Calculated properties

monoclinic iridium vanadium oxide (IrVO₃) (space group Pm) was studied in r2SCAN+U, where its V/N equals 10.7 Å^3/atom. Within r2SCAN+rVV10, Ag4NiTe4 (space group P-3m1) is found to have a V/N of 25.4 Å^3/atom.